First-principles data

| formula | symmetry | case | observed | functional | remark | result |
|---|---|---|---|---|---|---|
| tetragonal CoNi2 | I4/mmm | (001) biaxial strain, ε = +0.5% | - | r²SCAN | - | lowest q = 0 optical phonon frequency ν_opt (minus sign if imaginary) 184.3 1/cm |
| BaAuGe3 | I4mm | - | - | MACE-MPA-0 (machine-learned potential) | - | V/N 23.7 Å3/atom |
| AlB2-type MgB2 | P6/mmm | +1.5% uniaxial strain along [11-20] | - | GGA-PBEsol | - | lowest q = 0 optical phonon frequency ν_opt (minus sign if imaginary) 331.2 1/cm |
| MgLaZn | P-62m | - | - | HSE | - | theoretical band gap Eg 0.00 eV |
| ferroelectric lithium metaniobate | - | uniaxial strain ∥ [0001]: -1.2% | unstrained LiNbO3 (trigonal, R3c): band gap 4.0 eV | DD-r2SCANH | - | theoretical band gap Eg 5.70 eV |
| hexagonal SrIr5 | P6/mmm | - | - | PET-OMat-S (machine-learned potential) | - | V/N 18.2 Å3/atom |
| trigonal Au4Ge4BiSb3 | P3m1 | - | - | PET-OMat-S (machine-learned potential) | doubtful: it relaxed to a cell whose proportions differ from the given one's by over 8% | B0 42 GPa |
| CsRbPb2Cl6 | Pmn21 | - | - | DFT-LDA | - | theoretical lowest direct bandgap 3.179 eV |